reaction Ru(cymene)* → Ru(cyclo[C(C(CH3)2)CHCHC(CH3)CHCH])* + H* on Ru(0001), cymene: p-cymene
functional: RPBE//rev-vdW-DF2
activation energy (E_a) relative to the adsorbed reactant state: 1.35 eV

CH3NH* → CH3N* + H* on Mo(321)
functional: optB88-vdW//rev-vdW-DF2
remark: the same calculation in rev-vdW-DF2 missed its lab check
activation energy (E_a) relative to the adsorbed reactant state: 1.01 eV

the reaction IrCl(CO)2* → IrCl(CO)* + CO* on Ir(111)
functional: r2SCAN+rVV10//rev-vdW-DF2
remark: the same calculation in rev-vdW-DF2 missed its lab check
activation energy (E_a) relative to the adsorbed reactant state: 0.40 eV